PdAgF4 (space group C2/m); SOGGA; near-Fermi-level density of states (DOS, window half-width ≈ 0.2 eV): 0.448 states/eV per atom
La2NiGaSi2 (space group Imm2); HSE06; near-Fermi-level density of states (DOS, window half-width ≈ 0.2 eV): 0.371 states/eV per atom
ScGeTe (space group P4/nmm), (100) surface, 17.2 Å film; r²SCAN; near-Fermi-level density of states (DOS, window half-width ≈ 0.2 eV): 0.451 states/eV per atom
layered perovskite Sr2RuO4 (space group I4/mmm), (001) surface, 19.0 Å film; PBEsol; near-Fermi-level density of states (DOS, window half-width ≈ 0.2 eV): 0.491 states/eV per atom
inverse Heusler Fe$_2$CoGe(110) slab, 6.0 Å slab; HSE06; near-Fermi-level density of states (DOS, window half-width ≈ 0.2 eV): 0.244 states/eV per atom; spin polarization P close to the Fermi level: -10.48 %; maximum spin magnetic moment on a single atom: 3.223 Bohr magnetons
MgY2Au, (110) film, about 8 Å thick, with Cu for the outermost Au; HSE06 (remark: doubtful); near-Fermi-level density of states (DOS, window half-width ≈ 0.2 eV): 0.710 states/eV per atom
CaCuPtGe$_2$(100) slab (space group I-4m2), 6.3 Å slab; HSE06 (remark: doubtful); near-Fermi-level density of states (DOS, window half-width ≈ 0.2 eV): 0.472 states/eV per atom
Zr$_6$PdSe$_2$(10-10) slab (space group P-62m), 6.4 Å slab; PBEsol; near-Fermi-level density of states (DOS, window half-width ≈ 0.2 eV): 1.455 states/eV per atom